Calculated properties

| Formula | Space group | Theory | Result |
|---|---|---|---|
| C<sub>4</sub>H<sub>10</sub>BN<sub>3</sub> | P2<sub>1</sub>/c | r²SCAN+rVV10 | average QTAIM atomic volume of C 9.1 Å³; average QTAIM atomic volume of H 7.4 Å³; average QTAIM atomic volume of B 3.2 Å³; average QTAIM atomic volume of N 12.5 Å³ |
| PuH<sub>2</sub>Br<sub>6</sub> | C2/c | r²SCAN+rVV10 | average QTAIM atomic volume of Pu 19.5 Å³; average QTAIM atomic volume of H 5.8 Å³; average QTAIM atomic volume of Br 37.8 Å³ |
| LaCuSi | P63/mmc | r²SCAN | average QTAIM atomic volume of La 22.3 Å³; average QTAIM atomic volume of Cu 17.8 Å³; average QTAIM atomic volume of Si 24.4 Å³ |
| ScBe<sub>3</sub>As<sub>3</sub> | R-3 | r²SCAN | average QTAIM atomic volume of Sc 10.9 Å³; average QTAIM atomic volume of Be 2.6 Å³; average QTAIM atomic volume of As 32.4 Å³ |
| Rb2AgCuCl4 | Fddd | r²SCAN+rVV10 | average QTAIM atomic volume of Rb 29.2 Å³; average QTAIM atomic volume of Ag 21.2 Å³; average QTAIM atomic volume of Cu 14.0 Å³; average QTAIM atomic volume of Cl 31.7 Å³ |
| K<sub>2</sub>Zn<sub>2</sub>Be<sub>2</sub>Si<sub>3</sub>O<sub>11</sub> | Imma | r²SCAN | average QTAIM atomic volume of K 18.7 Å³; average QTAIM atomic volume of Zn 10.6 Å³; average QTAIM atomic volume of Be 1.4 Å³; average QTAIM atomic volume of Si 2.8 Å³; average QTAIM atomic volume of O 15.8 Å³ |
| InZr<sub>5</sub>S<sub>8</sub> | C2/m | r²SCAN | average QTAIM atomic volume of In 31.9 Å³; average QTAIM atomic volume of Zr 13.2 Å³; average QTAIM atomic volume of S 26.4 Å³ |
| Ti4C3P | R-3m | r²SCAN | average QTAIM atomic volume of Ti 8.2 Å³; average QTAIM atomic volume of C 13.0 Å³; average QTAIM atomic volume of P 19.0 Å³ |
| Sr2Pd6BAs | R-3m | r²SCAN | average QTAIM atomic volume of Sr 18.1 Å³; average QTAIM atomic volume of Pd 20.4 Å³; average QTAIM atomic volume of B 6.5 Å³; average QTAIM atomic volume of As 20.2 Å³ |
| Cd2Co3O8 | P-1 | r²SCAN+U | average QTAIM atomic volume of Cd 14.8 Å³; average QTAIM atomic volume of Co 6.7 Å³; average QTAIM atomic volume of O 11.4 Å³ |
| NaNdP<sub>4</sub>O<sub>12</sub> | P2<sub>1</sub>/c | r²SCAN | average QTAIM atomic volume of Na 9.1 Å³; average QTAIM atomic volume of Nd 16.2 Å³; average QTAIM atomic volume of P 2.8 Å³; average QTAIM atomic volume of O 16.1 Å³ |
| CdZnSi2P4 | I-4 | r²SCAN | average QTAIM atomic volume of Cd 20.2 Å³; average QTAIM atomic volume of Zn 14.6 Å³; average QTAIM atomic volume of Si 8.9 Å³; average QTAIM atomic volume of P 27.0 Å³ |
| InGaHfCl6 | P312 | r²SCAN+rVV10 | average QTAIM atomic volume of In 32.0 Å³; average QTAIM atomic volume of Ga 23.2 Å³; average QTAIM atomic volume of Hf 11.6 Å³; average QTAIM atomic volume of Cl 33.0 Å³ |
| Sr3NiAg | C2/m | r²SCAN | average QTAIM atomic volume of Sr 31.8 Å³; average QTAIM atomic volume of Ni 32.7 Å³; average QTAIM atomic volume of Ag 50.3 Å³ |
| C<sub>15</sub>H<sub>14</sub>N<sub>2</sub>O<sub>5</sub>W | P2<sub>1</sub> | r²SCAN+rVV10 | average QTAIM atomic volume of N 11.7 Å³; average QTAIM atomic volume of H 6.8 Å³; average QTAIM atomic volume of W 13.3 Å³; average QTAIM atomic volume of C 10.1 Å³; average QTAIM atomic volume of O 19.8 Å³ |
| VAgAu<sub>6</sub> | P4/mmm | r²SCAN | average QTAIM atomic volume of V 10.9 Å³; average QTAIM atomic volume of Ag 15.4 Å³; average QTAIM atomic volume of Au 18.6 Å³ |
| Cr3O5 | C2/c | r²SCAN+U | average QTAIM atomic volume of Cr 7.4 Å³; average QTAIM atomic volume of O 11.4 Å³ |
| MoRh2Zn2 | Cmmm | r²SCAN | average QTAIM atomic volume of Mo 13.1 Å³; average QTAIM atomic volume of Rh 15.9 Å³; average QTAIM atomic volume of Zn 13.9 Å³ |
| MgPt6Sb | P4/mmm | r²SCAN | average QTAIM atomic volume of Mg 5.0 Å³; average QTAIM atomic volume of Pt 17.8 Å³; average QTAIM atomic volume of Sb 14.8 Å³ |
| bcc Sn | Im-3m | r²SCAN | average QTAIM atomic volume of Sn 26.8 Å³ |
| MgHf<sub>3</sub>Ru<sub>4</sub> | P4/mmm | r²SCAN | average QTAIM atomic volume of Mg 5.3 Å³; average QTAIM atomic volume of Hf 12.7 Å³; average QTAIM atomic volume of Ru 21.9 Å³ |
| TaNb<sub>12</sub>Sn<sub>3</sub> | Pmmm | r²SCAN | average QTAIM atomic volume of Ta 19.7 Å³; average QTAIM atomic volume of Nb 17.4 Å³; average QTAIM atomic volume of Sn 22.6 Å³ |
| RbNaSnF<sub>6</sub> | P-31c | r²SCAN | average QTAIM atomic volume of Rb 27.7 Å³; average QTAIM atomic volume of Na 8.3 Å³; average QTAIM atomic volume of Sn 9.3 Å³; average QTAIM atomic volume of F 18.0 Å³ |
| LiAc<sub>4</sub>AgO<sub>8</sub> | Cmmm | r²SCAN | average QTAIM atomic volume of Li 4.0 Å³; average QTAIM atomic volume of Ag 16.6 Å³; average QTAIM atomic volume of Ac 21.4 Å³; average QTAIM atomic volume of O 15.1 Å³ |